Simulation summary

Ba₃ZrTi₂O₉ (Pmm2), [001] axis strained uniaxially by +1%
functional: rigid-ion Morse (force field)
remark: doubtful
strain energy: 0.925 meV atom⁻¹
uniaxial stress σ (positive in tension): 2.139 GPa

CuAlTe₂ (P3m1), (0001)-plane biaxial strain: -1%
functional: PBEsol
V/N: 27 Å³/atom

Co₂Pd₂GeSi₃ (Pm)
functional: PET-OMat-S (machine-learned potential)
bulk modulus B: 159 GPa

IrPtGeSi (Pm), (001)-plane biaxial strain: -3%
functional: PET-OMAD-S (machine-learned potential)
strain energy: 27.42 meV atom⁻¹
mean in-plane normal stress in the tension-positive convention: -10.04 GPa

alpha-Sc
functional: LDA
softest optical mode frequency at q = 0 (negative if unstable): 139.6 cm^-1

Ti₂Ag (I4/mmm), (001)-plane biaxial strain: +2%
functional: r2SCAN
computed bandgap energy: 0.0 eV

CuAl (Pm-3m)
functional: AM05
electronic density of states near the Fermi level (within about 0.2 eV): 0.320 states/eV per atom
average band velocity magnitude at E_F: 8.745 10⁵ m/s

ZnS (P63/mmc)
functional: PET-OMat-S (machine-learned potential)
total energy with respect to the R3m structure: 343.4 meV atom⁻¹